DFT results

Formula, Space group, System, Functional, Work function Φ [eV]
Pt₅Au, #123, "(110) face, 3.9 Å slab", HSE, 5.75
Y₂Ni₃Cu, #194, "(101̄0) face, 4.4 Å slab", GGA-PBEsol, 3.26